With harmonic transition-state theory on r2SCAN+rVV10//rev-vdW-DF2, we obtain for MoO2Br2* dissociation to MoO2Br* + Br* over Si-precovered, Si-terminated tetragonal MoSi2(112) (16.9 adatoms/nm²) (slab area 1.24 × 10⁻¹⁴ cm² per cell) (remark: the same calculation in rev-vdW-DF2 missed its lab check on clean surfaces' barriers; the surface itself rearranges; the layer rearranges into a lower form than its reference; the layer has a lower arrangement that the search missed; counts from the reactant's rearranged layer; the top may be too high, as its layer is in a higher form than the reactant's; may be too fast, as any rise to the separated fragments isn't counted) a log10 k_fwd (s⁻¹) at 200 °C of 11.2, a log10 k_fwd (s⁻¹) at 300 °C of 11.4 and a log10 k_fwd (s⁻¹) at 400 °C of 11.6.
Calculations on the aqueous equilibrium [Hg(H2O)6]²⁺ + C10H12N2O8⁴⁻ ⇌ [Hg(C10H12N2O8)(H2O)]²⁻ + 5 H2O (ligand, in any protonation state: ethylenediaminetetraacetate) with PBE0-D3(BJ)/SMD//B3LYP-D4 with 12 explicit outer waters (remark: the same calculation in ωB97M-V/SMD missed its lab check; the method's mean absolute error on like measurements is 3.3 log units) yield a base-10 logarithm of the binding constant K at 25 °C of 36.3.
Calculations on interstitial H near the HfO2/Ge(001) interface (interface 2, HfO2 against the lower (001) face of Ge, 2.3 Å into the Ge, bonded to 2 Ge when charged +1, to 1 Ge when charged -1) with r2SCAN (remark: one site in one model; shallow levels aren't counted; its depth differs with its charge) yield a defect charge stable across the Ge bandgap of -1 e.
With rev-vdW-DF2 with spin-orbit coupling, we obtain for a bilayer of HfSSe (S-Hf-Se from the bottom) on GaSe in AbbA BaC stacking (sites lettered from the bottom, anions in capitals, strained to a common lattice) (remark: not checked against measurements) a Γ-point valence band edge referenced to the upper vacuum level of -5.911 eV, a contribution of layer 1 from the bottom to the valence band maximum of 2 %, a contribution of layer 2 from the bottom to the valence band maximum of 98 %, a conduction band minimum at M relative to the top vacuum level of -5.187 eV, a contribution of layer 1 from the bottom to the conduction band minimum of 1 % and a contribution of layer 2 from the bottom to the conduction band minimum of 99 %.
With HSE06-D3(BJ)//r2SCAN+rVV10, we obtain for the reaction SiH2Cl* + H* → SiH2* + HCl(g) (elimination from an adsorbed fragment; the group's Cl leaves with the other site's H, and its Si atom bonds to that site) at the two atoms of one dimer (Si-SiH2Cl and Si-H) on otherwise H-covered cubic SiC(001)-2×1 (3C polytype) (slab model with a 1.52 nm² lateral cell) (remark: not checked against measurements; a higher saddle may lie on the way; other bonds change too) a reaction barrier of 2.87 eV and a barrier for the back reaction of the adsorbed products of 0.30 eV.
With r2SCAN+rVV10 on r2SCAN geometries, we obtain for an additional Rh atom in BPSG containing three B and two P atoms for every 14 Si atoms (q = +1, EF = Eg/2 above the VBM, average of the lowest-energy sites of all cells) (remark: not checked against measurements; the glass is a bond-switching model) a solution energy relative to bulk Rh of 3.01 eV and a solution energy relative to an isolated Rh atom of -2.78 eV.
With HSE06//r2SCAN+rVV10, we obtain for the initially clean (111) surface of Cu2O after 0.8 O per nm² have each been replaced by 2 Cl (periodic surface cell, 1.24 nm² in area) (remark: a rebuilt layer, which a real surface needn't reach) a surface-modification-induced change in vacuum level relative to the electrostatic potential at the slab center of 0.31 eV.
With r2SCAN+rVV10, we obtain for a rearranged form of amorphous SiO2 with OH, after adsorbing 0.7 HCl per nm² (1.45 nm² cell) (remark: a rebuilt layer, which a real surface needn't reach; one patch of a glass that a learned potential made) a mean net atomic charge (Bader) before modification, surface Si that gains 1 added Cl neighbours of 3.35 e, a mean Bader charge of surface Si bonded to 1 added Cl, after modification of 3.29 e, an average backbond length to O before the modification for surface Si bound to 1 of the added Cl (intact backbonds only) of 1.655 Å and an average backbond length to O after the modification for surface Si bound to 1 of the added Cl (intact backbonds only) of 1.631 Å.